Formula  Theory  Remark  Upper bound on log10(k∞/s⁻¹) at 200 °C  Upper bound on log10(k∞/s⁻¹) at 300 °C  Upper bound on log10(k∞/s⁻¹) at 400 °C
gas-phase reaction Bi(OH)3 → Bi(OH)2 + OH  a collision-limit estimate on ωB97M(2)//PBE0-D3(BJ)  not checked against measurements  -18.6  -12.2  -7.7